When Mo on Cu(111)-supported pseudomorphic bilayer Ru (one adatom) is calculated with DFT (PBEsol) (remark: the adatom is partly embedded, or the surface buckles under it; probably depends on the cell's size; the added element's arrangement is assumed), the d_min(adatom–Ru) at the lowest-energy adsorption site is 2.44 Å, the height h at the preferred adsorption site, above the top atom of the clean surface is 1.83 Å, the Bader charge at the preferred adsorption site is 0.53 e and the magnitude of the Hirshfeld atomic spin population N↑ − N↓ of the adatom at the minimum-energy site is 0.00 Bohr magnetons.
We ran DFT (PBEsol) on Ru/Ru(1 ML)/Rh(111) with the overlayer pseudomorphic, single adatom (remark: functionals disagree on its spin; the added element's arrangement is assumed) and found that its d_min(adatom–Ru) at the lowest-energy adsorption site is 2.34 Å, its height h at the preferred adsorption site, above the top atom of the clean surface is 1.67 Å, its Bader charge at the preferred adsorption site is -0.01 e, its magnitude of the Hirshfeld atomic spin population N↑ − N↓ of the adatom at the minimum-energy site is 0.00 Bohr magnetons and its ΔE(hcp − fcc) is -0.236 eV.
We ran r2SCAN+rVV10 on a single Cu adatom on two layers of pseudomorphic Ru on Ir(111) (remark: the program warned about an electronic state; the added element's arrangement is assumed) and found that its d_min(adatom–Ru) at the lowest-energy adsorption site is 2.49 Å, its height h at the preferred adsorption site, above the top atom of the clean surface is 1.89 Å, its Bader charge at the preferred adsorption site is 0.05 e and its magnitude of the Hirshfeld atomic spin population N↑ − N↓ of the adatom at the minimum-energy site is 0.00 Bohr magnetons.
When a Rh adatom on Ru(0001) is calculated with r2SCAN+rVV10, the d_min(adatom–Ru) at the lowest-energy adsorption site is 2.43 Å, the height h at the preferred adsorption site, above the top atom of the clean surface is 1.79 Å, the Bader charge at the preferred adsorption site is -0.18 e, the magnitude of the Hirshfeld atomic spin population N↑ − N↓ of the adatom at the minimum-energy site is 0.00 Bohr magnetons and the ΔE(hcp − fcc) is -0.359 eV.
We ran rev-vdW-DF2 on a single Co adatom on bare RuAl(110) and found that its closest Ru separation at the diffusion saddle point (lowest-barrier hop) is 2.26 Å, its transition-state height above the clean surface's topmost atom, for the lowest-barrier hop is 1.74 Å, its net Bader charge at the saddle point of the lowest-energy hopping path is -0.31 e and its absolute value of the Hirshfeld-projected spin moment on the adatom, easiest-hop TS is 1.86 Bohr magnetons.
When a single Co adatom on Ru(1 ML, pseudomorphic)/Ta(110) is calculated with DFT (PBEsol) (remark: it's partly embedded in the top layer; functionals disagree on its spin; the clean slab's structure differs between functionals; the added element's arrangement is assumed), the d_min(adatom–Ru) at the lowest-energy adsorption site is 2.28 Å, the height h at the preferred adsorption site, above the top atom of the clean surface is 0.86 Å, the Bader charge at the preferred adsorption site is -0.19 e and the magnitude of the Hirshfeld atomic spin population N↑ − N↓ of the adatom at the minimum-energy site is 0.00 Bohr magnetons.